Calculated properties

1. Zn₃Cd₃S₂Se₄ (space group Pm, No. 6): LDA computed band gap E_g 0.51 eV
2. MnZrGe (space group Pnma, No. 62): vdW-DF-C09 net spin moment 0.57 μB per atom
3. (100) NbCs₂SeCl₅ surface (space group I4mm, No. 107), film thickness 7.3 Å: PBEsol ionisation energy 6.25 eV
4. Ni₂VSi₃ (space group R3m, No. 160), Ge_Si (site 2 of 3), 1/12 substitution: GAM electronic DOS in a window of about ±0.4 eV centered on the Fermi energy 0.551 states/eV per atom
5. Be6NiZn (space group R-3m), (11-20) surface, 7.3 Å film: HSE12 computed band gap E_g 0.00 eV
6. W3Si4 (space group I4/mmm), (100) surface, 4.8 Å film: r2SCAN+SOC electronic DOS in a window of about ±0.2 eV centered on the Fermi energy 0.617 states/eV per atom
7. In₃SbS₆ (space group P2₁/m, No. 11), Si_Sb, 1/4 substitution: optB88-vdW (remark: doubtful: it includes the strain energy of another functional's geometry) ΔE_sub 0.72 eV
8. (010) SnHgAg₂S₃Te surface (space group Cm, No. 8), film thickness 16.3 Å: BEEF-vdW electron affinity 5.37 eV
9. orthorhombic indium orthovanadate, Se_V, 1/6 substitution: r2SCAN total magnetic moment per cell 1 μB, largest atomic spin magnetic moment 0.250 μB
10. Sn₂Ga₃PtY₃ (space group P-62m, No. 189): MACE-MPA-0 (machine-learned potential) V/N 22.6 Å³ per atom
11. PtSSe (space group Cm, No. 8), freestanding sheet, 2 layers thick: HSE06+D3 computed band gap E_g 1.36 eV
12. Zn₅Co₂La, film with its surfaces parallel to the (010) planes, ~7 Å thick, indexed on the ordered crystal's axes: vdW-DF-cx work function φ 4.15 eV